Calculated properties

Compound	Case	Method	Remark	Energy of the transition state relative to the neutral dangling bond alone and NH3 in the gas [eV]
SiO$_{2}$ on pseudomorphic Si$_{0.75}$Ge$_{0.25}$(110) with the in-plane lattice constant of Si	Si dangling bond (backed by three Si, a centre of the Pb family) near the interface, 0.9 Å into the Si0.75Ge0.25 from interface 1, total charge 0, reaction: Si• + NH3 → Si-NH2 + H	HISS	one path at one site in one model; the bonds that change differ from those named; the released atom ends up bonded, not free; not checked against measurements	1.13
Si(110) surface covered with SiO$_{2}$	Si dangling bond (backed by three Si, a centre of the Pb family) near the interface, 0.9 Å into the Si from interface 1, total charge 0, reaction: Si• + NH3 → Si-NH2 + H	r2SCAN meta-GGA	one path at one site in one model; the bonds that change differ from those named; the released atom ends up bonded, not free; not checked against measurements	0.66